First-principles data

V4CoGe3 (space group P-31m) was studied in PBEsol, where its calculated density equals 7.53 g/cc and its density of states at the Fermi level equals 0.75 per eV per atom.